Computed values

With SevenNet-0 (machine-learned potential), we obtain for zinc-blende GeC a volume of 12.2 Å³ per atom. Calculations on InZnSiN3 (Cc) with PET-OMat-S (machine-learned potential) yield a bulk modulus of 157 GPa.